diamond cubic Si (space group Fd-3m), interstitial Cd, charge +1, spin 1/2, about Td symmetry, nucleus: Si with 4 Si at 2.35 to 2.36 Å, 4.72 Å from the atom with the most spin, mean of 4 alike; PBEsol on HSE06 geometries (remark: this charge is never the stable one; probably depends on the cell's size); net spin on the atom (in its Voronoi cell): 0.004 electrons
4H-SiC, C_i–F_i pair, 4H polytype, charge -2, spin 1/2, about Cs symmetry, nucleus: Si with 5 C at 1.90 to 1.93 Å, 1.93 Å from the atom with the most spin; r²SCAN on HSE06 geometries; net spin on the atom (in its Voronoi cell): 0.057 electrons